DFT results

PBE predicts that C40 tantalum digermanide has an average DOS within approximately ±0.4 eV of the Fermi level of 0.337 states/eV per atom, a G_VRH of 105.7 GPa, a VRH-averaged elastic modulus E of 256.8 GPa, an elastic constant C11 of 273.9 GPa, an elastic constant C12 of 77.53 GPa and an elastic constant C13 of 68.32 GPa. PET-MAD-S 1.6 (machine-learned potential) gives an orthorhombic TaTi2C3(010) slab in Immm, no. 71 (6.6-Å-thick slab) a surface energy γ of 1.93 J/m2. PBE gives the (11-20) surface of Cu2InScO4 in P-3m1 (6.6 Å film) an electron affinity of 4.06 eV. PBE predicts that a tetragonal LaIrSi3(100) slab in I4mm, no. 107 (8.6-Å-thick slab) has a vacuum work function of 4.03 eV.